Compound; Space group; Method; Remark; Energy of mixing from Sr2IrAuIn4 and Ca2IrAuIn4 in the Amm2 structure [meV/atom]
Sr3CaIr2Au2In8; Cm; HISS; doubtful: it includes the strain energy of another functional's geometry; 0.046